Computed values

At the r2SCAN+rVV10 level, the band of the Si-O stretch of O bonded to Hf and Si (mixed with the antisymmetric Hf-O stretch of O bonded to Hf and Si; the lower in wavenumber of 2 such; one mode per cell) at the reacting site after the step Hf-O-H* + SiCl4 → Hf-O-SiCl3* + HCl (earlier: HfCl4 binds at O-H and loses Cl as HCl, then H2O replaces the grafted group's Cl with OH, releasing HCl (three times)) on α-cristobalite SiO2(101) surface with 4.9 single silanol groups per nm² (cell area 1.6 nm²) (remark: not checked against measurements; the product may have lower forms) shows a per-cell infrared absorption intensity for light polarized normal to the surface of 240 km/mol.